When interstitial H near SiO₂ on Si-strained Si₀.₇₅Ge₀.₂₅(001) (1.0 Å into the Si0.75Ge0.25 from interface 2, bonded to 1 O at charge +1, bonded to 1 Si at charge -1) is calculated with HISS (remark: one site in one model; shallow levels aren't counted; its depth differs with its charge), the energetically favoured charge state with E_F at the top of the Si₀.₇₅Ge₀.₂₅ valence band is 1 e and the stable charge state at the CBM of Si₀.₇₅Ge₀.₂₅ is -1 e.